At the r2SCAN on HSE06 geometries level, a germanium-on-hafnium substitution in HfSiO$_{4}$ (hafnium silicate) (I4$_{1}$/amd) (charge -1, spin 1/2, about C2v symmetry, nucleus: Si with 4 O at 1.62 to 1.63 Å, 3.7 Å from the atom with the most spin, mean of 2 alike) (remark: this charge is never the stable one) shows a spin-up minus spin-down electron count in the atom's Voronoi cell of 0.005 electrons.

At the DD-PBE0 on HSE06 geometries level, interstitial carbon in silicon-I (charge +1, spin 1/2, about C2v symmetry, nucleus: Si with 4 Si at 2.34 to 2.36 Å, 5.32 Å from the atom with the most spin, mean of 4 alike) shows a spin-up minus spin-down electron count in the atom's Voronoi cell of 0.011 electrons.

According to DD-PBE0 on HSE06 geometries, interstitial carbon in quartz (silica) (P3$_{2}$21) (charge +1, spin 1/2, about C1 symmetry, nucleus: Si with 3 O at 1.58 to 1.59 Å and 1 C at 2.00 Å, 2.64 Å from the atom with the most spin) (remark: a lower, rearranged state exists) has a spin-up minus spin-down electron count in the atom's Voronoi cell of 0.097 electrons.

According to r2SCAN on HSE06 geometries, a silicon vacancy in zincblende SiGe (F$\bar{4}$3m) (an ordered alloy, charge -3, spin 1/2, about C2v symmetry, nucleus: Si with 4 Ge at 2.40 to 2.42 Å, 6.32 Å from the atom with the most spin, mean of 2 alike) has a spin-up minus spin-down electron count in the atom's Voronoi cell of 0.017 electrons.

At the HSE06 hybrid DFT level, interstitial fluorine next to the carbon self-interstitial in 4H-silicon carbide (4H polytype, charge -2, spin 1/2, about Cs symmetry, nucleus: Si with 5 C at 1.86 to 1.95 Å, 1.87 Å from the atom with the most spin) shows a spin-up minus spin-down electron count in the atom's Voronoi cell of 0.001 electrons, a s contribution to the site's PAW-sphere spin magnetisation of -0.002 electrons, a N$_{p}$↑ − N$_{p}$↓ in the atom's PAW sphere of -0.005 electrons and a d-orbital spin population in the atom's PAW sphere of 0.007 electrons.

At the r2SCAN on HSE06 geometries level, a fluorine-on-arsenic substitution in zincblende gallium arsenide (F$\bar{4}$3m) (charge +1, spin 1/2, about Cs symmetry, nucleus: As with 4 Ga at 2.45 Å, 6.19 Å from the atom with the most spin, mean of 2 alike) (remark: this charge is never the stable one) shows a spin-up minus spin-down electron count in the atom's Voronoi cell of 0.018 electrons.

According to DD-PBE0 on HSE06 geometries, interstitial oxygen in 2H-aluminum nitride (charge -1, spin 1/2, about Cs symmetry, nucleus: Al with 4 N at 1.77 to 1.91 Å, 1.77 Å from the atom with the most spin) (remark: this charge is never the stable one) has a spin-up minus spin-down electron count in the atom's Voronoi cell of -0.001 electrons.

At the HSE06 hybrid DFT level, a nitrogen-on-oxygen substitution in tetragonal rutile tin dioxide (charge +1, spin 1, about Cs symmetry, nucleus: Sn with 5 O at 2.00 to 2.07 Å and 1 N at 2.16 Å, 2.16 Å from the atom with the most spin) (remark: this charge is never the stable one) shows a spin-up minus spin-down electron count in the atom's Voronoi cell of -0.005 electrons, a s contribution to the site's PAW-sphere spin magnetisation of -0.009 electrons, a N$_{p}$↑ − N$_{p}$↓ in the atom's PAW sphere of -0.010 electrons, a d-orbital spin population in the atom's PAW sphere of 0.005 electrons and a f-projected spin magnetization within the atom's PAW sphere of 0.004 electrons.

According to HSE06 hybrid DFT, an oxygen vacancy next to a carbon-on-oxygen substitution in HfZrO$_{4}$ (HZO) (Pc) (polar orthorhombic phase, Hf and Zr in alternate (001) planes, charge -1, spin 1/2, on the O site with 1 Hf and 2 Zr at a mean 2.11 Å and the O site with 2 Hf and 2 Zr at a mean 2.19 Å, about C1 symmetry, nucleus: Hf with 6 O at 2.09 to 2.29 Å and 1 C at 2.15 Å, 6.14 Å from the atom with the most spin) (remark: this charge is never the stable one) has a spin-up minus spin-down electron count in the atom's Voronoi cell of 0.018 electrons, a s contribution to the site's PAW-sphere spin magnetisation of 0.001 electrons, a N$_{p}$↑ − N$_{p}$↓ in the atom's PAW sphere of 0.001 electrons and a d-orbital spin population in the atom's PAW sphere of 0.015 electrons.

According to r2SCAN on HSE06 geometries, a vacancy of Ga next to a vacancy of P in zinc-blende GaP (F-43m) (charge +1, spin 1/2, about Cs symmetry, nucleus: Ga with 4 P at 2.34 to 2.41 Å, 5.77 Å from the atom with the most spin, mean of 2 alike) has a spin-up minus spin-down electron count in the atom's Voronoi cell of 0.016 electrons.

According to HSE06 hybrid DFT, a platinum-on-silicon substitution in β-silicon nitride (P6$_{3}$/m) (charge -1, spin 1/2, about C1 symmetry, nucleus: Pt with 4 N at 1.97 to 2.12 Å, part of the defect and with the most spin) has a spin-up minus spin-down electron count in the atom's Voronoi cell of 0.544 electrons, a s contribution to the site's PAW-sphere spin magnetisation of 0.004 electrons, a N$_{p}$↑ − N$_{p}$↓ in the atom's PAW sphere of 0.013 electrons and a d-orbital spin population in the atom's PAW sphere of 0.471 electrons.

At the DD-PBE0 on HSE06 geometries level, the zirconium self-interstitial in baddeleyite (zirconia) (charge +1, spin 1/2, about C1 symmetry, nucleus: Zr with 7 O at 2.05 to 2.28 Å, 5.32 Å from the atom with the most spin) shows a spin-up minus spin-down electron count in the atom's Voronoi cell of 0.005 electrons.